Computed values

With r2SCAN+rVV10, we obtain for an isolated slab with 3 metal-atom layers built from bulk antipolar Pbca HfO<sub>2</sub> in the (211) orientation (indexed on a 10.0 × 5.2 × 5.0 Å cell, bare) (remark: the same calculation in HSE06 missed its lab check; the k-mesh can miss a band edge) an ionisation potential from the bulk valence band maximum averaged over the two faces of 7.60 eV.
Calculations on an unsupported (100) thin film of brookite-phase TiO<sub>2</sub> with 6 cation layers (indexed on a 9.2 × 5.4 × 5.1 Å cell, at -2% biaxial strain, bare) with HSE06 on r2SCAN+rVV10 geometries (remark: this method missed its lab check; the k-mesh can miss a band edge) yield an ionisation potential from the bulk valence band maximum averaged over the two faces of 8.70 eV.
Calculations on a free-standing (010) slab of polar orthorhombic (Pca21) ZrO<sub>2</sub> with 6 cation layers (polar axis c, at +1.5% biaxial strain, bare) with r2SCAN+rVV10 (remark: the same calculation in HSE06 missed its lab check; it may have no barrier to the lower form; only metastable; the k-mesh can miss a band edge) yield an ionisation potential from the bulk valence band maximum averaged over the two faces of 7.77 eV.
With one-shot HSE06 on r2SCAN+rVV10 orbitals and geometries, we obtain for a free-standing Hf<sub>0.5</sub>Zr<sub>0.5</sub>O<sub>2</sub> slab (parent phase: monoclinic P21/c, orientation: (010), cation layers: 6) (Hf and Zr in alternate planes, with 3 H2O taken up on each face per 27 Å² cell) (remark: this method missed its lab check; some molecules are loosely bound and turn easily; sensitive to the arrangement of H; the k-mesh can miss a band edge) a bulk-referenced IP of the surface with the higher vacuum energy of 6.52 eV and an ionization energy from the bulk VBM at the surface with the lower vacuum level of 6.45 eV.
Calculations on a free-standing α-Ga<sub>2</sub>O<sub>3</sub>(10-10) slab (corundum, R-3c) with 7 cation layers (indexed on a 5.0 × 5.0 × 13.4 Å cell, bare) with r2SCAN+rVV10 (remark: not checked against measurements; the k-mesh can miss a band edge) yield a mean ionization potential (IP) of the top and bottom surfaces of 7.20 eV, a mean electron affinity of the two faces of 4.78 eV and a calculated electronic band gap (counting any surface states) of 2.43 eV.
Calculations on a free-standing wurtzite (P6_3mc) AlN(11-20) slab with 10 cation layers (with 1 HF taken up on each face per 27 Å² cell) with one-shot HSE06 on r2SCAN+rVV10 orbitals and geometries (remark: this method missed its lab check; sensitive to the arrangement of H; the k-mesh can miss a band edge) yield an ionisation potential from the bulk valence band maximum averaged over the two faces of 7.88 eV.
Calculations on the 8-cation-layer free-standing (100) slab of NaCl-type MgO (Fm-3m) (2×2 cell, with 1 NH3 taken up on each face per 35 Å² cell) with one-shot HSE06 on r2SCAN+rVV10 orbitals and geometries (remark: this method missed its lab check; sensitive to the arrangement of H; the k-mesh can miss a band edge) yield an ionisation potential from the bulk valence band maximum averaged over the two faces of 4.74 eV.
With one-shot HSE06 on r2SCAN+rVV10 orbitals and geometries, we obtain for a free-standing (0001) film of 5 cation layers cut from layered hexagonal (P63/mmc) GaN (indexed on a 3.3 × 3.3 × 4.7 Å cell, bare) (remark: this method missed its lab check; the k-mesh can miss a band edge) an ionisation potential from the bulk valence band maximum averaged over the two faces of 5.46 eV.
With one-shot HSE06 on r2SCAN+rVV10 orbitals and geometries, we obtain for an unsupported (100) nanosheet of 6 cation layers taken from the θ polymorph of Al<sub>2</sub>O<sub>3</sub> (C2/m) (indexed on a 11.8 × 2.9 × 5.6 Å cell, 2×1 cell, with 5 H2O taken up on each face per 33 Å² cell) (remark: this method missed its lab check; some molecules are loosely bound and turn easily; sensitive to the arrangement of H; the k-mesh can miss a band edge) a bulk-referenced IP of the surface with the higher vacuum energy of 5.62 eV and an ionization energy from the bulk VBM at the surface with the lower vacuum level of 5.59 eV.
With r2SCAN+rVV10, we obtain for a free-standing HfO<sub>2</sub> slab (parent phase: monoclinic P21/c, orientation: (-111), cation layers: 6) (bare, doped with 2 Sc for Hf and 1 O vacancy per 44 Å² cell, dopants in the second cation layer) (remark: not checked against measurements; the k-mesh can miss a band edge) a depth of the valence band maximum below the vacuum level of the face near the dopants of 6.87 eV, a far-side ionization potential (IP) of 6.85 eV, a surface electron affinity on the side of the slab closer to the dopants of 3.32 eV, a depth of the conduction band minimum below the vacuum level of the far face of 3.29 eV and a calculated electronic band gap (counting any surface states) of 3.56 eV.
With r2SCAN+rVV10, we obtain for a freestanding ZrO<sub>2</sub> membrane with (101) faces and 6 cation layers, derived from the tetragonal P42/nmc polymorph (indexed on a 3.6 × 3.6 × 5.2 Å cell, bare, doped with 2 Y for Zr and 1 O vacancy per 45 Å² cell, dopants in the middle layers) (remark: not checked against measurements; the doped film is only metastable; the k-mesh can miss a band edge) an ionization potential (IP) at the face with the higher vacuum level of 7.14 eV, an ionisation potential referenced to the lower of the two faces' vacuum levels of 7.09 eV, an E<sub>EA</sub> on the high-vacuum-level side of the film of 2.90 eV, an E<sub>EA</sub> on the low-vacuum-level side of the slab of 2.85 eV and a calculated electronic band gap (counting any surface states) of 4.24 eV.